Simulation summary

Formula  Space group  Method  Bulk modulus [GPa]
tetragonal La2ScTe2S2  I4/mmm  PBEsol  68
orthorhombic SrAg2SnS4  I222  PET-OMat-S+D3(BJ) (machine-learned potential)  45